(101) face of alpha-cristobalite SiO2 carrying 4.9 hydroxyls per square nanometre as single silanols, C atom (in C10H25HfN2O; bonded to 3 H and C; one of 5 alike) of the adsorbed product of the step O-Hf(NEtMe)3* + tBuOH → O-Hf(NEtMe)2(OtBu)* + HNEtMe (earlier: Hf(NEtMe)4 binds at O-H and loses NEtMe as HNEtMe), coverage 0.61 per nm² by r²SCAN ΔSCF on r²SCAN+rVV10 geometries (remark: its lab check passed, but had no case like this; the product may have lower forms) => core-level C 1s binding energy (from the vacuum level of the adsorbate-free surface, calibrated to one measured line) 289.93 eV
clean Au(111), ordered monolayer of the carboxylic acid C5H10O2 (R-COOH → RCOO* + ½ H2, R = butyl), 3.92 molecules per nm², 2 per cell by optB88-vdW on rev-vdW-DF2 geometries (remark: this kind of calculation missed its lab check; such changes were mostly too negative; noisy by about 0.05 eV; without the herringbone reconstruction) => change in work function on coating -0.69 eV
Si(100)-(2×1), with one Cl on each dimer atom, etch step (*Ge)SiCl3 + *Ge-Cl → *Ge-*Ge + SiCl4(g) (SiCl4 leaving, with a neighbour's Cl; once the site has reacted with 2 Cl2; Ge in place of three of the site's Si neighbours), 1.18 nm² cell by HSE06-D3(BJ)//r²SCAN+rVV10 with a ωB97M-V cluster correction (remark: r2SCAN+rVV10 missed its lab check on desorption; includes the strain of a crowded layer; other bonds change too) => reaction energy (to the separated products) -0.66 eV
gaseous GeBrI, name: bromoiodogermylene by ωB97M-V//ωB97X-D3(BJ) => ground-state spin multiplicity 1
reaction Ru(tmm)(CO)3(g) → Ru(s) + 2 C2H2(g) + 3 CO(g) + H2(g), tmm: trimethylenemethane by RPBE//rev-vdW-DF2 (remark: this method missed its lab check, putting depositions too far uphill) => electronic reaction energy 6.42 eV, reaction free energy with each gas at 1 bar (200 °C) 2.35 eV, reaction free energy with each gas at 1 bar (300 °C) 1.61 eV, reaction free energy with each gas at 1 bar (400 °C) 0.87 eV
monoclinic hafnium oxide, substitutional Na impurity at the Hf site (Na_Hf), net spin 1 μB at charge 0 and 0 μB at charge -1, in a metastable form at charge 0 by DFT (r2SCAN) (remark: the host also self-traps holes; such energies were too low in their lab check) => vertical photoionization energy (hole release from charge 0) 1.52 eV
elementary step CCCC_ad → 2 C2_ad on Si-terminated NiSi2(111) by optB88-vdW//rev-vdW-DF2 (remark: the same calculation in rev-vdW-DF2 missed its lab check; the surface itself rearranges) => activation barrier from the adsorbed reactant 0.73 eV
gas-phase dissociative ionization e⁻ + ZrCp(NH2)2 → ZrCp(NH2) + NH2⁺ + 2 e⁻ by B2GP-PLYP-D3(BJ)//ωB97X-D3(BJ) (remark: not checked against measurements) => thermochemical threshold energy at 0 K 15.44 eV
gaseous SiMe(OMe), name: methoxo(methyl)silicon by ωB97X-D3(BJ) => Si-C distance (center to ligand) 1.890 Å, Si-O distance 1.655 Å, C-Si-O angle 97 degrees
adsorbed Ti(NH2)I2 on N/Ti-terminated TiN(100) by rev-vdW-DF2 => net Bader charge on the adsorbate -0.21 e, work function change on adsorption (one adsorbate per 1.07 nm²) 0.56 eV, highest harmonic wavenumber of the adsorbate 3430 cm-1
Se vacancy near the interface of h-BN on monolayer WSe2, 1.6 Å into the monolayer WSe2 from interface 2, at a site bonded to 3 W, Fermi level at the VBM of monolayer WSe2, against trigonal Se by r²SCAN+rVV10 (remark: one site in one model; not converged with the cell's size; not checked against measurements) => formation energy (charge 0) 3.05 eV, formation energy (charge -1) 4.15 eV
ZrSi2 (space group Cmcm), H trapped at a vacancy of Zr, H next to 1 Si and 1 Zr, including the vacancy's formation, H taken from H2 gas, removed Zr referred to the pure element by DFT (r2SCAN) (remark: not checked against measurements) => solution energy (without zero-point energy) 4.15 eV
non-crystalline In–Ga–Zn oxide with [In]:[Ga]:[Zn] = 1:2:1, O atom (neighbours Ga at 1.82 Å (which has 4 O), Zn at 1.97 Å (4 O), In at 2.15 Å (6 O); 2.62 Å from the defect) at an O vacancy holding one H (charge -1; as H on metal; the missing O was bonded to 1 In, 1 Ga and 1 Zn; nearest metals In at 2.0 Å, Zn at 2.1 Å, Ga at 2.6 Å, Ga at 3.2 Å and Zn at 3.5 Å) by LAK ΔSCF on r²SCAN geometries (remark: not checked against measurements; a learned potential made the glass; metals trap two of the electrons, and in HSE06 such forms are almost never as stable as charge +1; includes a lasting rearrangement of the glass; without the cell's charged background, about 0.2 eV higher per unit of positive charge) => core-level O 1s binding-energy shift (relative to its element's mean in the defect-free film) -0.10 eV
bilayer of α-In2Se3 (fourfold side down) in AbBcA AcCbA stacking, sites lettered from the bottom, anions in capitals by rev-vdW-DF2 (remark: not checked against measurements; rough, as the gap is nearly or fully closed; a layer's own planes slip at some shifts, so it may keep its form only by symmetry) => electrostatic potential step (vacuum above minus below) -1843.7 mV
polar orthorhombic (Pca21) ZrO2 with Y on 6.25% of the cation sites and Ta on 6.25% of the cation sites, (001) film at -2% biaxial strain, one quasi-random Zr28Y2Ta2O64 cell, lowest unconstrained path found for polarization reversal in 32 formula units by DFT (LDA) (remark: not checked against measurements) => switching barrier 31.6 meV per formula unit
aqueous-phase Ge–O bond scission in the GeO2 cluster model Ge(OH)3-OGe(OH)3 by HO2⁻ without O–O cleavage in the anion, 3 further explicit waters, etchant at 1 mol/L, associative path by PBE0-D3(BJ)/SMD//B3LYP-D4 (remark: this method missed its lab check; the change with temperature is unreliable) => log10 of the Eyring rate per bond in s⁻¹ (80 °C, 1 mol/L of etchant) 7.2